| Formula | Case | Method | Remark | Result |
|---|---|---|---|---|
| amorphous ternary oxide containing indium and gallium in a mole ratio of 3 to 1 | In atom (bonded to 6 O; 2.65 Å from the defect) at interstitial H (charge -1; as a hydroxyl; nearest metals In at 2.3 Å, In at 2.4 Å, In at 2.7 Å, In at 2.9 Å and In at 2.9 Å) | HSE06 on r2SCAN geometries | such values missed their lab check, which had only other elements; a learned potential made the glass; metals trap two of the electrons, and in HSE06 such forms are almost never as stable as charge +1 | ¹¹⁵In quadrupolar coupling constant C_Q -104 MHz |
| amorphous ternary oxide containing indium and gallium in a mole ratio of 2 to 1 | In atom (bonded to 5 O; to 6 O without the defect; 2.57 Å from the defect) at an O vacancy (charge +2; the missing O was bonded to 3 In and 1 Ga; nearest metals In at 2.4 Å, Ga at 2.5 Å, In at 2.5 Å, In at 2.6 Å and Ga at 3.3 Å) | HSE06 on r2SCAN geometries | such values missed their lab check, which had only other elements; a learned potential made the glass; includes a lasting rearrangement of the glass; the sign means little, as η is near 1 | ¹¹⁵In quadrupolar coupling constant C_Q 182 MHz |
| amorphous ternary oxide containing indium and gallium in a mole ratio of 1 to 2 | In atom (bonded to 5 O; 3.25 Å from the defect) at interstitial H (charge -1; as H on metal; nearest metals Ga at 1.7 Å, In at 1.9 Å, Ga at 3.1 Å, Ga at 3.2 Å and In at 3.2 Å) | r²SCAN | such values missed their lab check, which had only other elements; a learned potential made the glass; usually not the lowest form at this charge; includes a lasting rearrangement of the glass | ¹¹⁵In quadrupolar coupling constant C_Q -142 MHz; asymmetry parameter of the nuclear quadrupole interaction 0.73 |
| amorphous InGaZnO4 | In atom (bonded to 6 O; to 5 O without the defect; 3.49 Å from the defect) at an O vacancy with one H 2.7 Å away (charge -1; as H on metal; the missing O was bonded to 1 In and 2 Zn; the metals nearest to the vacant site are Zn at 1.2 Å, Zn at 1.8 Å, In at 2.3 Å, Ga at 2.9 Å and Ga at 2.9 Å) | HSE06 on r2SCAN geometries | such values missed their lab check, which had only other elements; a learned potential made the glass; metals trap two of the electrons, and in HSE06 such forms are almost never as stable as charge +1 | ¹¹⁵In quadrupolar coupling constant C_Q -340 MHz |
| In-Ga-Zn oxide (amorphous, 2:1:3 metal atomic ratio) | In atom (bonded to 6 O at 2.12 to 2.59 Å), defect-free, quenched sample 5 | LAK on r2SCAN geometries | such values missed their lab check, which had only other elements; a learned potential made the glass; the sign means little, as η is near 1 | ¹¹⁵In quadrupolar coupling constant C_Q -181 MHz |
| In-Ga-Zn oxide (amorphous, 5:1:3 metal atomic ratio) | In atom (bonded to 5 O at 2.03 to 2.33 Å), defect-free, quenched sample 5 | r2SCAN with semicore states | such values missed their lab check, which had only other elements; a learned potential made the glass | ¹¹⁵In quadrupolar coupling constant C_Q 259 MHz |
| a-In2O3 | In atom (bonded to 5 O; to 6 O without the defect; 2.55 Å from the defect) at an O vacancy holding one H (charge +1; as H on metal; the missing O was bonded to 4 In; nearest metals In at 2.2 Å, In at 2.3 Å, In at 2.3 Å, In at 2.6 Å and In at 3.9 Å) | r²SCAN | such values missed their lab check, which had only other elements; a learned potential made the glass | ¹¹⁵In quadrupolar coupling constant C_Q -279 MHz; asymmetry parameter of the nuclear quadrupole interaction 0.83 |
| In-Ga-Zn oxide (amorphous, 4:1:1 metal atomic ratio) | In atom (bonded to 5 O; 2.63 Å from the defect) at an O vacancy (charge +2; the missing O was bonded to 2 In and 1 Ga; nearest metals In at 2.5 Å, Ga at 2.6 Å, In at 2.6 Å, In at 3.2 Å and In at 3.5 Å) | HSE06 on r2SCAN geometries | such values missed their lab check, which had only other elements; a learned potential made the glass | ¹¹⁵In quadrupolar coupling constant C_Q 228 MHz |
| amorphous ternary oxide containing indium and zinc in a mole ratio of 5 to 1 | In atom (bonded to 5 O; 3.94 Å from the defect) at an O vacancy (charge +2; the missing O was bonded to 4 In; nearest metals In at 2.1 Å, In at 2.4 Å, In at 2.6 Å, In at 3.1 Å and In at 3.1 Å) | HSE06 on r2SCAN geometries | such values missed their lab check, which had only other elements; a learned potential made the glass | ¹¹⁵In quadrupolar coupling constant C_Q -209 MHz |
| In-Ga-Zn oxide (amorphous, 3:1:1 metal atomic ratio) | In atom (bonded to 4 O; to 5 O without the defect; 2.49 Å from the defect) at interstitial H (charge +1; as a hydroxyl; nearest metals In at 2.5 Å, Ga at 2.6 Å, Zn at 2.6 Å, In at 2.6 Å and In at 2.7 Å) | HSE06 on r2SCAN geometries | such values missed their lab check, which had only other elements; a learned potential made the glass | ¹¹⁵In quadrupolar coupling constant C_Q -350 MHz |
| In-Ga-Zn oxide (amorphous, 3:2:1 metal atomic ratio) | In atom (bonded to 5 O; 2.93 Å from the defect) at interstitial H (charge -1; as a hydroxyl; nearest metals Ga at 2.5 Å, In at 2.7 Å, In at 2.9 Å, In at 2.9 Å and In at 3.0 Å) | HSE06 on r2SCAN geometries | such values missed their lab check, which had only other elements; a learned potential made the glass; it may ionize in a larger cell; metals trap two of the electrons, and in HSE06 such forms are almost never as stable as charge +1; includes a lasting rearrangement of the glass | ¹¹⁵In quadrupolar coupling constant C_Q -68 MHz |
| amorphous ternary oxide containing indium and gallium in a mole ratio of 1 to 1 | In atom (bonded to 5 O; 3.44 Å from the defect) at interstitial H (charge -1; as a hydroxyl; nearest metals Ga at 2.4 Å, In at 2.7 Å, In at 2.8 Å, Ga at 3.0 Å and Ga at 3.1 Å) | r²SCAN | such values missed their lab check, which had only other elements; a learned potential made the glass; it may ionize in a larger cell; metals trap two of the electrons, and in HSE06 such forms are almost never as stable as charge +1 | ¹¹⁵In quadrupolar coupling constant C_Q 171 MHz; asymmetry parameter of the nuclear quadrupole interaction 0.07 |
| In-Ga-Zn oxide (amorphous, 2:3:1 metal atomic ratio) | In atom (bonded to 6 O; 3.70 Å from the defect) at an O vacancy with one H 6.0 Å away (charge -1; as H on metal; the missing O was bonded to 1 In and 2 Ga; the metals nearest to the vacant site are In at 2.0 Å, Zn at 2.3 Å, Ga at 2.5 Å, Ga at 3.0 Å and In at 3.1 Å) | LAK on r2SCAN geometries | such values missed their lab check, which had only other elements; a learned potential made the glass; it may ionize in a larger cell; metals trap two of the electrons, and in HSE06 such forms are almost never as stable as charge +1 | ¹¹⁵In quadrupolar coupling constant C_Q 153 MHz |
| amorphous ternary oxide containing indium and zinc in a mole ratio of 1 to 2 | In atom (bonded to 5 O; 3.64 Å from the defect) at interstitial H (charge -1; as H on metal; nearest metals Zn at 1.6 Å, Zn at 1.7 Å, Zn at 3.2 Å, Zn at 3.2 Å and Zn at 3.2 Å) | LAK on r2SCAN geometries | such values missed their lab check, which had only other elements; a learned potential made the glass; usually not the lowest form at this charge | ¹¹⁵In quadrupolar coupling constant C_Q -276 MHz |
| amorphous ternary oxide containing indium and gallium in a mole ratio of 1 to 5 | In atom (bonded to 5 O at 2.06 to 2.41 Å), defect-free, quenched sample 4 | r2SCAN with semicore states | such values missed their lab check, which had only other elements; a learned potential made the glass | ¹¹⁵In quadrupolar coupling constant C_Q 148 MHz |
| amorphous In-Ga-Zn oxide (In:Ga:Zn = 1:3:2) | In atom (bonded to 6 O; 3.52 Å from the defect) at interstitial H (charge +1; as a hydroxyl; nearest metals Ga at 2.5 Å, Ga at 2.5 Å, Ga at 3.3 Å, Zn at 3.4 Å and Ga at 3.5 Å) | LAK on r2SCAN geometries | such values missed their lab check, which had only other elements; a learned potential made the glass | ¹¹⁵In quadrupolar coupling constant C_Q 374 MHz |
| amorphous ternary oxide containing indium and zinc in a mole ratio of 1 to 3 | In atom (bonded to 4 O; to 5 O without the defect; 1.93 Å from the defect) at an O vacancy (charge 0; the missing O was bonded to 2 In and 1 Zn; nearest metals Zn at 1.2 Å, In at 1.9 Å, In at 2.1 Å, Zn at 3.2 Å and Zn at 3.4 Å) | r²SCAN | such values missed their lab check, which had only other elements; a learned potential made the glass | ¹¹⁵In quadrupolar coupling constant C_Q -304 MHz; asymmetry parameter of the nuclear quadrupole interaction 0.77 |
| In-Ga-Zn oxide (amorphous, 10:1:1 metal atomic ratio) | In atom (with a share of the trapped electrons; neighbours O at 2.16, 2.22, 2.26 and 2.28 Å; nearest metal In at 2.87 Å; 1.91 Å from the defect) at an O vacancy with one H 2.3 Å away (charge -1; as H on metal; the missing O was bonded to 3 In; the metals nearest to the vacant site are In at 1.5 Å, In at 1.9 Å, In at 2.3 Å, In at 3.1 Å and In at 3.5 Å) | LAK on r2SCAN geometries | such values missed their lab check, which had only other elements; a learned potential made the glass; it may ionize in a larger cell; metals trap two of the electrons, and in HSE06 such forms are almost never as stable as charge +1; the sign means little, as η is near 1 | ¹¹⁵In quadrupolar coupling constant C_Q 321 MHz; asymmetry parameter of the nuclear quadrupole interaction 0.95 |
| amorphous ternary oxide containing indium and zinc in a mole ratio of 2 to 1 | In atom (bonded to 6 O; 2.75 Å from the defect) (the higher in coupling of 2 such) at interstitial H (charge -1; as a hydroxyl; nearest metals In at 2.4 Å, In at 2.7 Å, In at 2.7 Å, In at 2.8 Å and Zn at 2.8 Å) | r²SCAN | such values missed their lab check, which had only other elements; a learned potential made the glass; the structure isn't a minimum in HSE06; it may ionize in a larger cell; metals trap two of the electrons, and in HSE06 such forms are almost never as stable as charge +1 | ¹¹⁵In quadrupolar coupling constant C_Q -166 MHz; asymmetry parameter of the nuclear quadrupole interaction 0.45 |
| amorphous ternary oxide containing indium and zinc in a mole ratio of 1 to 1 | In atom (with a share of the trapped electrons; neighbours O at 2.09, 2.10 and 2.18 Å; nearest metal In at 2.96 Å; 3.32 Å from the defect) at interstitial H (charge -1; as a hydroxyl; nearest metals Zn at 2.6 Å, Zn at 2.6 Å, In at 2.7 Å, In at 2.7 Å and Zn at 3.0 Å) | LAK on r2SCAN geometries | such values missed their lab check, which had only other elements; a learned potential made the glass; it may ionize in a larger cell; metals trap two of the electrons, and in HSE06 such forms are almost never as stable as charge +1; includes a lasting rearrangement of the glass; the sign means little, as η is near 1 | ¹¹⁵In quadrupolar coupling constant C_Q 195 MHz; asymmetry parameter of the nuclear quadrupole interaction 0.96 |
| amorphous In-Ga-Zn oxide (In:Ga:Zn = 5:1:6) | In atom (bonded to 5 O at 2.05 to 2.40 Å), defect-free, quenched sample 7 | LAK on r2SCAN geometries | such values missed their lab check, which had only other elements; a learned potential made the glass | ¹¹⁵In quadrupolar coupling constant C_Q -173 MHz |
| amorphous In-Ga-Zn oxide (In:Ga:Zn = 1:2:1) | In atom (bonded to 6 O; 3.88 Å from the defect) at an O vacancy holding one H (charge +1; as H on metal; the missing O was bonded to 1 In and 2 Ga; nearest metals Ga at 1.7 Å, In at 2.7 Å, Ga at 2.9 Å, Ga at 3.0 Å and Zn at 3.1 Å) | LAK on r2SCAN geometries | such values missed their lab check, which had only other elements; a learned potential made the glass | ¹¹⁵In quadrupolar coupling constant C_Q -123 MHz |